Calculated properties

Within r²SCAN+rVV10, the β-Si3N4(0001) surface with OH and NH densities of 6.0 and 6.0 per nm², after 5.3 HF per nm² were adsorbed (in-plane supercell area: 1.50 nm2) (remark: a rebuilt layer, which a real surface needn't reach; from a provisional projection; the starting surface has a lower form) is found to have a mean ICOHP of the intact back bonds to Si before the modification (lifted surface N bonded to 1 H of the added atoms) of -8.42 eV and a mean ICOHP of the intact back bonds to Si after the modification (lifted surface N bonded to 1 H of the added atoms) of -9.01 eV.